Simulation summary

- Ni4InSb (#63): r²SCAN main component Vzz of the EFG tensor at In -13.7 ×10²¹ V/m², In quadrupolar asymmetry parameter ηQ 0.24, magnitude of e²qQ/h at the In site 256 MHz, highest nuclear quadrupole resonance frequency of indium 42.4 MHz, main component Vzz of the EFG tensor at Sb 6.28 ×10²¹ V/m², Sb quadrupolar asymmetry parameter ηQ 0.59
- CsAlP2TeS6 (#5): r²SCAN+rVV10 main component Vzz of the EFG tensor at Cs -5.87 ×10²¹ V/m², Cs quadrupolar asymmetry parameter ηQ 0.62, magnitude of e²qQ/h at the Cs site 0.487 MHz, highest nuclear quadrupole resonance frequency of cesium 0.100 MHz, main component Vzz of the EFG tensor at Al -0.62 ×10²¹ V/m², Al quadrupolar asymmetry parameter ηQ 0.48